Calculated properties

Calculations on WSSe (P-6m2) with DFT (LDA) yield a ΔH_f of -0.80 eV/atom. Calculations on tin(IV) oxide (P42/nmc, No. 137) with DFT (LDA) yield an average electron effective mass of 0.15 m_e. Experimentally, SnO2 (P42/mnm) has an electron mass of 0.3 m_e (density-of-states). With DFT-r2SCAN, we obtain for calcium carbodiimide (R-3m, No. 166) (+0.5% biaxial strain in the (0001) plane) an average electron effective mass of 0.59 m_e. With DFT-PBEsol, we obtain for MnCo2B (Pnma, No. 62) a ΔH_f of -0.27 eV/atom. With DFT-PBEsol, we obtain for Lu2Zr2O7 pyrochlore an average electron effective mass of 0.55 m_e. With DFT-PBE, we obtain for Ga2SiO5 (Pnma, No. 62) (-1% biaxial strain in the (010) plane) a lattice constant a of 7.943 Å, a lattice constant b of 6.026 Å, a cell parameter along the c axis of 7.727 Å, a theoretical density of 4.445 g/cm3, a mean nearest-neighbour distance of 1.718 Å and a shortest Ga–X distance (X in the first shell) of 1.801 Å. Calculations on trigonal Se (P3221) with DFT-PBE (remark: doubtful: it relaxed to a cell whose proportions differ from the given one's by over 8%) yield a second-order elastic constant C33 of 69.54 GPa, a second-order elastic constant C44 of 11.23 GPa, a ν_VRH of 0.212, an aggregate compressional wave velocity V_P of 1.971 km/s, a transverse elastic wave velocity in the polycrystal of 1.191 km/s and an elastic Debye temperature θ_D of 126.2 K. In the lab, Se (P3221) shows a C33 of 76.1 GPa (trigonal, single crystal, 298 K), a C44 of 14.9 GPa (hexagonal, single crystal, 300 K), a Poisson's ratio of 0.27, a longitudinal speed of sound of 3350 m/s (293 K) and a Debye temperature of 150 K (hexagonal, low-temperature value). In the lab, Se (amorphous) shows a transverse speed of sound of 0.96 km/s (290 K). Calculations on Sr2MgSn2O7 (P-421m, No. 113) with DFT-PBEsol yield a volume of 16.5 Å³/atom. Calculations on a 2D form of BiAsSeTe2 with DFT (LDA) yield a valence band maximum below the vacuum level of 5.03 eV. Calculations on B3As2Sb (P3m1) (-2.4% uniaxial strain along [0001]) with MACE-MPA-0 (machine-learned potential) yield a volume of 15.2 Å³/atom. With DFT-PBE, we obtain for a 2D form of Nb2Mo2S5Se3 a ΔH_f of -0.88 eV/atom. With LAK, we obtain for stannite Cu2CoSiS4 (+1.6% biaxial strain in the (001) plane) a maximum atom-resolved spin moment of 2.441 μ_B.